Hf2IrAl3 [R-3m] was studied in GGA-PBEsol, where its average volume per atom equals 16.4 Å3/atom. Zn₂HgS₂Te [Imm2] was studied in HSE, where its calculated lowest direct bandgap equals 0.965 eV.